Simulation summary

RuAu (No. 164)
functional: DFT (PBEsol)
lowest optical phonon at the zone centre (negative if imaginary): 38.99 cm⁻¹
resistivity from phonons at 300 K (in the basal plane): 12.90 μΩ cm
resistivity from phonons at 300 K (along c): 29.74 μΩ cm
electron-phonon coupling constant λ: 0.470
electrons' mean free path at 300 K: 5.957 nm

GeSi10C (No. 156), under biaxial strain of -2% in the (0001) plane
functional: r2SCAN meta-GGA
computed band gap: 0.00 eV

NaLiZnSeS (No. 8)
functional: HSE06 hybrid DFT
hole mass (harmonic mean over directions): 0.684 m_e
shear modulus (Hill average): 22.04 GPa
Young's modulus (Hill average): 55.46 GPa
highest zone-centre vibration of the computed cell: 438.3 cm⁻¹
energy of mixing from NaLiZnSe2 and NaLiZnS2 in the P3m1 structure: 5.951 meV/atom
Poisson's ratio (Hill average): 0.258

In2SnGeS4 (No. 10)
functional: MACE-MPA-0 (machine-learned potential)
bulk modulus: 56 GPa

TiZn (No. 51), at the lattice parameters of TiAl
functional: HSE06 hybrid DFT
computed band gap: 0.00 eV

D1a WNi4
functional: PET-OMAD-S (machine-learned potential)
lowest optical phonon at the zone centre (negative if imaginary): 173.2 cm⁻¹

Mo8Al3B (P422)
functional: MACE-MPA-0 (machine-learned potential)
formation energy: -0.06 eV per atom

InSn (Pmmn)
functional: DFT (PBEsol)
volume: 25.9 Å³ per atom